Calculated properties

LuZrPd2Sb2 (P-3m1); MACE-MPA-0 (machine-learned potential); formation enthalpy -0.81 eV per atom
AlHg2 (P21/m, monoclinic); DFT-LDA; formation enthalpy 0.03 eV per atom
Li2GeSe3 (Imm2, orthorhombic); DFT-LDA; formation enthalpy -0.75 eV per atom
ordered In0.6Al0.4As0.4P0.6 (Imm2, orthorhombic); PET-OMAD-S+D3(BJ) (machine-learned potential); formation enthalpy -0.25 eV per atom
AgCu3Br4Cl4 (C2/m, monoclinic); OFR2 (remark: doubtful: it includes the strain energy of another functional's geometry); formation enthalpy -0.54 eV per atom
In4GaP4As (Imm2); r²SCAN; formation enthalpy -0.38 eV per atom
RhTa3 (Fm-3m, cubic); MACE-MPA-0 (machine-learned potential); formation enthalpy -0.20 eV per atom
TiPb2Se2S2 (Fmm2, orthorhombic); r²SCAN; formation enthalpy -0.92 eV per atom
Ni2CoAu3O6 (C2/m, monoclinic); GAM (remark: not the ground state; doubtful: it includes the strain energy of another functional's geometry); formation enthalpy -0.26 eV per atom
AuPtW (I4mm, tetragonal); r2SCAN+rVV10; formation enthalpy 0.00 eV per atom
CuSbSn (F-43m, cubic); GGA-PBEsol; formation enthalpy 0.03 eV per atom
CdCu2SiSe3Te (Cm, monoclinic); WC; formation enthalpy -0.23 eV per atom